- AgPb, (110) thin film, roughly 13 Å in thickness, outermost Ag sites occupied by Hg: r²SCAN electronic DOS in a window of about ±0.2 eV centered on the Fermi energy 0.486 states/eV per atom
- RuPdGeSi in P21: GGA-PBEsol electronic DOS in a window of about ±0.2 eV centered on the Fermi energy 0.155 states/eV per atom
- alpha-zirconium in P63/mmc, hexagonal: DFT-LDA electronic DOS in a window of about ±0.2 eV centered on the Fermi energy 1.023 states/eV per atom, average Fermi velocity 3.397 10⁵ m/s
- RuPd2NiGe2(001) in P-4m2, tetragonal, 12.8 Å thick film: GGA-PBEsol electronic DOS in a window of about ±0.2 eV centered on the Fermi energy 0.892 states/eV per atom
- WPt3 in I4/mmm: GGA-PBE electronic DOS in a window of about ±0.2 eV centered on the Fermi energy 0.716 states/eV per atom, average Fermi velocity 4.115 10⁵ m/s
- cupric bromide in C2/m, monoclinic, 2D form, thickness of 2 layers: PBE+D3(BJ) electronic DOS in a window of about ±0.2 eV centered on the Fermi energy 0.685 states/eV per atom
- nickel monosilicide(110) in Pmmn, orthorhombic, 6.6 Å thick film: r²SCAN electronic DOS in a window of about ±0.2 eV centered on the Fermi energy 0.297 states/eV per atom
- Bi2TeSe(11-20) in R-3m, rhombohedral, 9.4 Å thick film: GGA-PBEsol electronic DOS in a window of about ±0.2 eV centered on the Fermi energy 0.541 states/eV per atom